RaSiI (space group I-4); DFT (r2SCAN); modulus of rigidity 6 GPa; tensile modulus 16 GPa
KLuMo₂O₈ (space group Pbcn); DFT (r2SCAN); modulus of rigidity 18 GPa; tensile modulus 47 GPa
CoCuBe4 (space group F-43m); DFT-PBEsol; modulus of rigidity 105 GPa; tensile modulus 260 GPa
Be₄TeSe₃ (space group I-42m); r2SCAN+rVV10; modulus of rigidity 53 GPa; tensile modulus 128 GPa